1. BaScTe<sub>2</sub> (R-3m): r2SCAN+rVV10 nearest-neighbour Sc–Te distance 2.99 Å, nearest-neighbour Ba–Te distance 3.41 Å